First-principles data

Compound	Symmetry	Case	Functional	Remark	Result	measured
tetragonal ordered LaPd<sub>2</sub>Sb<sub>1.5</sub>As<sub>0.5</sub>	P-4m2	neutral antisite palladium on the antimony sublattice (Pd<sub>Sb</sub>) (5-fold site), 30-atom supercell	DFT-PBEsol	-	DOS near E<sub>F</sub> (about ±0.4 eV) 0.482 states/eV per atom	-
Ta2RhCo	Pmmm	-	DFT (r2SCAN)	-	DOS near E<sub>F</sub> (about ±0.4 eV) 0.868 states/eV per atom; G<sub>VRH</sub> 48.36 GPa; Young's modulus E in the Hill approximation 136.2 GPa; Voigt-Reuss-Hill Poisson ratio ν<sub>VRH</sub> 0.408; polycrystalline longitudinal sound velocity 4.601 km/s; polycrystalline transverse sound velocity 1.813 km/s	-
rhombohedral LaFeO3	R-3c	-	DFT (r2SCAN)	-	DOS near E<sub>F</sub> (about ±0.4 eV) 0.209 states/eV per atom; DOS spin polarization near E<sub>F</sub> -29.83 %; max. atomic spin moment m<sub>s</sub> 4.098 μ_B	LaFeO3 (Pnma): ordered moment 4.6 μB (for Fe)
orthorhombic Pt<sub>2</sub>Cu<sub>3</sub>Zn<sub>3</sub>	Pmmm	neutral zinc vacancy (V<sub>Zn</sub>) (site 1 of 3), 32-atom supercell	DFT (r2SCAN)	-	DOS near E<sub>F</sub> (about ±0.4 eV) 0.261 states/eV per atom	-
tetragonal V<sub>2</sub>MoO<sub>6</sub>	P4<sub>2</sub>/mnm	-	v2-sregTM	-	DOS near E<sub>F</sub> (about ±0.4 eV) 0.609 states/eV per atom	-
cubic Ti<sub>3</sub>Zn<sub>2</sub>N	P4<sub>1</sub>32	-	DFT (r2SCAN)	-	DOS near E<sub>F</sub> (about ±0.4 eV) 0.883 states/eV per atom	-
orthorhombic Fe<sub>2</sub>Co<sub>3</sub>Pt<sub>3</sub>	Pmmm	aluminum at the iron position (Al<sub>Fe</sub>), site fraction 1/8	vdW-DF2	-	DOS near E<sub>F</sub> (about ±0.4 eV) 1.073 states/eV per atom; DOS spin polarization near E<sub>F</sub> -35.91 %; cell spin magnetic moment 42.05 μ_B; max. atomic spin moment m<sub>s</sub> 2.791 μ_B	-
tetragonal HfPt<sub>2</sub>Si<sub>2</sub>	I4/mmm	neutral silicon vacancy (V<sub>Si</sub>), 25-atom supercell	DFT-PBEsol	-	DOS near E<sub>F</sub> (about ±0.4 eV) 0.496 states/eV per atom	-
monoclinic PtPd<sub>3</sub>Se<sub>8</sub>	C2/m	neutral selenium self-interstitial (Se<sub>i</sub>), 36-atom supercell	HSE12	-	DOS near E<sub>F</sub> (about ±0.4 eV) 0.243 states/eV per atom	-
orthorhombic Sc<sub>2</sub>IrPt	Cmmm	neutral iridium vacancy (V<sub>Ir</sub>), 32-atom supercell	HISS	-	DOS near E<sub>F</sub> (about ±0.4 eV) 0.341 states/eV per atom	-
tetragonal Sc<sub>8</sub>Ta	I4/mmm	neutral hydrogen interstitial (H<sub>i</sub>), 27-atom supercell	hybrid DFT (HSE06)	-	DOS near E<sub>F</sub> (about ±0.4 eV) 0.962 states/eV per atom	-
monoclinic TiNb<sub>2</sub>WC<sub>2</sub>	Pm	-	r²SCAN+SOC	-	DOS near E<sub>F</sub> (about ±0.4 eV) 0.446 states/eV per atom	-
monoclinic Rh<sub>2</sub>Al<sub>2</sub>Ge	C2/m	-	vdW-DF-cx	-	DOS near E<sub>F</sub> (about ±0.4 eV) 0.428 states/eV per atom	-
orthorhombic Ca<sub>2</sub>AgCu<sub>4</sub>As<sub>3</sub>	C222	tellurium at the arsenic position (Te<sub>As</sub>) (4-fold site), site fraction 1/9	DFT-PBEsol	-	DOS near E<sub>F</sub> (about ±0.4 eV) 0.301 states/eV per atom	-
trigonal HfPtPd<sub>2</sub>Te<sub>8</sub>	P3m1	neutral tellurium vacancy (V<sub>Te</sub>) (site 7 of 8), 36-atom supercell	DFT-PBEsol	-	DOS near E<sub>F</sub> (about ±0.4 eV) 0.466 states/eV per atom	-
cubic VCo<sub>7</sub>	Fm-3m	-	AM05	doubtful	DOS near E<sub>F</sub> (about ±0.4 eV) 1.227 states/eV per atom; DOS spin polarization near E<sub>F</sub> -46.97 %; max. atomic spin moment m<sub>s</sub> 1.745 μ_B	-
LaTiO3	R-3c	neutral O vacancy, 30-atom cell	DFT-PBEsol	-	DOS near E<sub>F</sub> (about ±0.4 eV) 0.474 states/eV per atom	-
cubic CoCuAl<sub>2</sub>	Fm-3m	zinc at the copper position (Zn<sub>Cu</sub>), site fraction 1/8	WC	-	DOS near E<sub>F</sub> (about ±0.4 eV) 0.511 states/eV per atom	-
tetragonal Zn<sub>3</sub>Al	I4/mmm	neutral zinc vacancy (V<sub>Zn</sub>) (site 1 of 2), 32-atom supercell	DFT (r2SCAN)	-	DOS near E<sub>F</sub> (about ±0.4 eV) 0.301 states/eV per atom	-
tetragonal Y<sub>2</sub>CdGe<sub>2</sub>	P4/mbm	gallium at the germanium position (Ga<sub>Ge</sub>), site fraction 1/12	DFT-PBEsol	-	DOS near E<sub>F</sub> (about ±0.4 eV) 0.357 states/eV per atom	-
orthorhombic Nb<sub>5</sub>Si<sub>2</sub>P	Fmmm	-	WC	-	DOS near E<sub>F</sub> (about ±0.4 eV) 0.525 states/eV per atom	-
tetragonal VMo<sub>4</sub>Si<sub>10</sub>	I4/mmm	-	r²SCAN+rVV10	-	DOS near E<sub>F</sub> (about ±0.4 eV) 0.197 states/eV per atom	-
tetragonal Ba<sub>4</sub>BiP	P4/mmm	neutral barium vacancy (V<sub>Ba</sub>), 24-atom supercell	DFT-PBEsol	-	DOS near E<sub>F</sub> (about ±0.4 eV) 0.663 states/eV per atom	-
orthorhombic Ru<sub>6</sub>GeSi<sub>5</sub>	Pmmm	neutral silicon vacancy (V<sub>Si</sub>) (site 1 of 3), 24-atom supercell	hybrid DFT (HSE06)	-	DOS near E<sub>F</sub> (about ±0.4 eV) 0.192 states/eV per atom	-